ordered AlP$_{0.5}$Sb$_{0.5}$ [R3m, #160], at 2 GPa
functional: DFT-PBE
average volume per atom: 24.6 Å³/atom

ordered W$_{0.75}$Mo$_{0.25}$O$_3$ [Pmm2, #25]
functional: DFT-r2SCAN
lowest zone-center optical phonon frequency (negative if imaginary): -221.2 cm⁻¹